{"compound": "regular Si-O bond near the interface of SiO2 on Si0.5Ge0.5(001) strained to Si", "system": "0.6 Å into the Si0.5Ge0.5 from interface 1, total charge 0, reaction: Si-O + H2 → Si-H + H-O", "method": "RPBE + transition-state theory with a kT/h prefactor", "remark": "one path at one site in one model; the reactants have a lower arrangement; not checked against measurements", "log10 of the zero-point-corrected forward rate per second (at 125 °C)": -14.8, "log10 of the zero-point-corrected forward rate per second (at 400 °C)": -3.3}
{"compound": "undercoordinated Si atom (two bonds to O, one to Si, one dangling) near the boundary between SiO2 and the (110) surface of Si0.75Ge0.25 strained to a Si substrate", "system": "1.4 Å into the amorphous SiO2 from interface 1, total charge 0, reaction: Si• + NH3 → Si-NH2 + H", "method": "HISS + transition-state theory with a kT/h prefactor", "remark": "one path at one site in one model; the released atom ends up bonded, not free; an end point may not be fully relaxed; more than one step, with one saddle converged; not checked against measurements", "log10 of the zero-point-corrected forward rate per second (at 125 °C)": 11.0, "log10 of the zero-point-corrected forward rate per second (at 400 °C)": 12.0}
{"compound": "a Si dangling bond (backed by two Si and one O) near the interface of HfO2/SiO2 on Si(001)", "system": "0.6 Å into the Si from interface 1, the upper (001) face of Si against SiO2, total charge 0, reaction: Si-H → bare Si + H in a nearby bond", "method": "r2SCAN + transition-state theory with a kT/h prefactor", "remark": "one path at one site in one model; the same calculation in HSE06 missed its lab check", "log10 of the zero-point-corrected forward rate per second (at 125 °C)": -24.4, "log10 of the zero-point-corrected forward rate per second (at 400 °C)": -8.9}
{"compound": "a Si dangling bond (backed by three C) near the interface of nitrided SiO2 on the polar faces of 4H-SiC", "system": "0.7 Å into the 4H-SiC from interface 1, the Si face, (0001), of 4H-SiC against nitrided SiO2, total charge 0, reaction: Si-H + H2O → Si-OH + H2", "method": "HISS + transition-state theory with a kT/h prefactor", "remark": "one path at one site in one model; not checked against measurements", "log10 of the zero-point-corrected forward rate per second (at 125 °C)": -5.1, "log10 of the zero-point-corrected forward rate per second (at 400 °C)": 2.5, "log10 of the zero-point-corrected reverse rate per second (at 125 °C)": -23.4, "log10 of the zero-point-corrected reverse rate per second (at 400 °C)": -8.3}
{"compound": "near-interfacial V_O in model 2 of an amorphous SiO2/InGaZnO4 bilayer, both layers amorphous", "system": "6.6 Å into the amorphous InGaZnO4 from interface 1, total charge 0, reaction: the O vacancy + H2 → 2 H on its cations", "method": "r2SCAN+rVV10 + transition-state theory with a kT/h prefactor", "remark": "one path at one site in one model; not checked against measurements", "log10 of the zero-point-corrected forward rate per second (at 125 °C)": -0.7, "log10 of the zero-point-corrected forward rate per second (at 400 °C)": 5.1, "log10 of the zero-point-corrected reverse rate per second (at 125 °C)": -9.4, "log10 of the zero-point-corrected reverse rate per second (at 400 °C)": 0.0}
{"compound": "a regular Si-Si bond near the interface of Si4O5N2 on Si(001)", "system": "1.0 Å into the Si from interface 1, total charge 0, reaction: Si-Si + HF → Si-F + H-Si", "method": "RPBE + transition-state theory with a kT/h prefactor", "remark": "one path at one site in one model; not checked against measurements", "log10 of the zero-point-corrected forward rate per second (at 125 °C)": -2.7, "log10 of the zero-point-corrected forward rate per second (at 400 °C)": 3.9, "log10 of the zero-point-corrected reverse rate per second (at 125 °C)": -7.1, "log10 of the zero-point-corrected reverse rate per second (at 400 °C)": 1.3}
{"compound": "an O vacancy near the interface of amorphous Al2O3 on amorphous InGaZn4O7", "system": "5.1 Å into the amorphous Al2O3 from interface 2, total charge +2, reaction: H in the O vacancy + H on a nearby anion → the vacancy + H2", "method": "r2SCAN + transition-state theory with a kT/h prefactor", "remark": "one path at one site in one model; may include a change elsewhere in the stack; not checked against measurements", "log10 of the zero-point-corrected forward rate per second (at 125 °C)": 0.1, "log10 of the zero-point-corrected forward rate per second (at 400 °C)": 5.5, "log10 of the zero-point-corrected reverse rate per second (at 125 °C)": 0.0, "log10 of the zero-point-corrected reverse rate per second (at 400 °C)": 5.5}
{"compound": "near-interface regular Ga–O bond, a-HfO2 on a-InGaZn4O7", "system": "2.1 Å into the amorphous InGaZn4O7 from interface 1, total charge 0, reaction: Ga-O + H2 → Ga-H + H-O", "method": "HSE06 + transition-state theory with a kT/h prefactor", "remark": "one path at one site in one model; not checked against measurements", "log10 of the zero-point-corrected forward rate per second (at 125 °C)": 10.2, "log10 of the zero-point-corrected forward rate per second (at 400 °C)": 11.5}